revPBE run on hcp scandium finished: density of states within about 0.4 eV of the Fermi energy = 1.699 states/eV per atom
PBEsol run on ordered PtGe₀.₅Si₀.₅ in Pmma, neutral Si-on-Ge antisite defect, periodic cell with 32 atoms finished: density of states within about 0.4 eV of the Fermi energy = 0.186 states/eV per atom
PBE+D3(BJ) run on ordered Hf₀.₂Ti₀.₈S₀.₆Se₁.₄ in P3m1, substitutional P impurity at the S site (site 3 of 3), 11.1% P substitution finished: density of states within about 0.4 eV of the Fermi energy = 0.287 states/eV per atom
PBEsol run on W₃Ge₂Si₄ in Fmm2, neutral Ge-on-Si antisite defect (next to 5 Si and 5 W), periodic cell with 27 atoms finished: density of states within about 0.4 eV of the Fermi energy = 0.186 states/eV per atom
r2SCAN run on Ti₉WGe₆ in Amm2 finished: density of states within about 0.4 eV of the Fermi energy = 0.723 states/eV per atom
RPBE run on MoCrAl in I4mm, substitutional Si impurity at the Al site, 20% Si substitution finished: density of states within about 0.4 eV of the Fermi energy = 0.788 states/eV per atom
r²SCAN+rVV10 run on LaRuSi in P4/nmm, substitutional Al impurity at the Si site, 1/8 substitution finished: density of states within about 0.4 eV of the Fermi energy = 0.682 states/eV per atom
LDA run on Hf₄Al₂CN in P3̄m1, neutral C-on-N antisite defect, periodic cell with 32 atoms finished: density of states within about 0.4 eV of the Fermi energy = 0.337 states/eV per atom
PBEsol run on Pt₃PdSi₄ in Pm, neutral H interstitial, periodic cell with 32 atoms finished: density of states within about 0.4 eV of the Fermi energy = 0.264 states/eV per atom
PBEsol run on bismuth oxytelluride (Bi₂O₂Te) in I4/mmm, substitutional P impurity at the O site, 25% P substitution (remark: doubtful) finished: density of states within about 0.4 eV of the Fermi energy = 0.381 states/eV per atom
optB88-vdW run on ordered Ta₀.₅Nb₀.₅Se₀.₅S₀.₅Te in P3m1, substitutional P impurity at the S site (next to 3 Nb), 1/6 substitution finished: density of states within about 0.4 eV of the Fermi energy = 0.723 states/eV per atom
WC run on SrHg in Pm3̄m finished: density of states within about 0.4 eV of the Fermi energy = 0.689 states/eV per atom
rSCAN run on Fe2O3 in R-3c, neutral Fe vacancy, 40-atom cell finished: density of states within about 0.4 eV of the Fermi energy = 0.529 states/eV per atom, spin polarization around the Fermi energy = -25.76 %, total spin magnetic moment of the cell = 39.01 μ_B, largest atomic spin magnetic moment = 3.696 μ_B
r2SCAN run on Ru2Pt in Immm, Pd substituting for Ru, 1 in 18 finished: density of states within about 0.4 eV of the Fermi energy = 0.883 states/eV per atom
r²SCAN+SOC run on Ti3Ta2Si3 in Ama2 finished: density of states within about 0.4 eV of the Fermi energy = 0.702 states/eV per atom
RPBE run on Ti₂PtNiSi₄ in Pm finished: density of states within about 0.4 eV of the Fermi energy = 0.458 states/eV per atom
SCAN run on CuInSnGeO6 in R3 finished: density of states within about 0.4 eV of the Fermi energy = 0.111 states/eV per atom
PBE+D3(BJ) run on NbWS₃Se in P3m1, substitutional Zr impurity at the Nb site, 1/4 substitution finished: density of states within about 0.4 eV of the Fermi energy = 0.367 states/eV per atom
PBE run on Li₄Mg₈Ga₃Ag in Pm3̄m finished: density of states within about 0.4 eV of the Fermi energy = 0.239 states/eV per atom, formation energy referenced to the Fm3̄m phases of LiMg₂Ag and LiMg₂Ga = -17.20 meV/atom
PBEsol run on Hf₂Ti₄C₃N₃ in Cm, substitutional Fe impurity at the Ti site (site 1 of 4), 25% Fe substitution finished: density of states within about 0.4 eV of the Fermi energy = 0.355 states/eV per atom
PBEsol run on silver bismuthate (AgBiO₃) in R3̄ finished: density of states within about 0.4 eV of the Fermi energy = 0.683 states/eV per atom
RPBE run on Ti₂MnOs in Fm3̄m finished: density of states within about 0.4 eV of the Fermi energy = 0.677 states/eV per atom
WC run on WSiC₂ in P3m1 finished: density of states within about 0.4 eV of the Fermi energy = 0.294 states/eV per atom
PBE run on orthorhombic cobalt ditelluride, substitutional Cu impurity at the Co site, 1/8 substitution finished: density of states within about 0.4 eV of the Fermi energy = 0.684 states/eV per atom, largest atomic spin magnetic moment = 0.001 μ_B